| Compound | System | Functional | Remark | Thermochemical onset at 0 K [eV] |
|---|---|---|---|---|
| gas-phase dissociative electron attachment e⁻ + AcOtBu → (CH3)3COC(O)CH2 + H⁻ | parent molecule: tert-butyl acetate | r2SCAN-D4//ωB97X-D3(BJ) | not checked against measurements | 3.28 |